Calculated properties

According to GGA-PBE, a two-dimensional (2D) nanosheet of Sn₃TeSSe₄ has an energy of mixing from Sn3S2Se4 and Sn3Te2Se4 as such sheets of 12.46 meV/atom. At the r²SCAN level, the point defect C(N) (site 1 of 3) in HfZr₅N₆ [P6̄m2, no. 187] (dopant: C, 16.7%) shows a density of states within about 0.4 eV of the Fermi level of 0.246 states/eV per atom. At the rSCAN level, the point defect K(Cs) (10-fold site) in Cs₂P₃ [Fmmm, no. 69] (1 of 12 replaced) shows a computed widest gap near the Fermi level of 0.948 eV and a computed gap between filled and empty levels of 0.948 eV. At the r²SCAN+SOC level, SnSi₄C₃Ge₂ [R3m, no. 160] (remark: doubtful: it includes the strain energy of another functional's geometry) shows an energy of formation of 0.39 eV per atom. At the r²SCAN level, the point defect Ga(Si) (site 1 of 2) in LuSi₂NbO₈ [I4̄m2, no. 119] (1 of 6 replaced) shows a computed widest gap near the Fermi level of 2.841 eV and a computed gap between filled and empty levels of 0.000 eV. At the PBEsol+U level, Ti substituting for V in LiVF3 [R3c] (25% Ti) shows a net spin moment of the cell of 11 μB and a largest spin moment on one atom of 2.754 μB. At the LDA level, the point defect W(Ta) (site 2 of 3) in VTa₃Si₄ [Pmm2, no. 25] (dopant: W, 16.7%) shows a density of states within about 0.4 eV of the Fermi level of 0.478 states/eV per atom. At the GGA-PBEsol level, YPtGe [F4̄3m, no. 216] shows a computed band gap of 0.00 eV.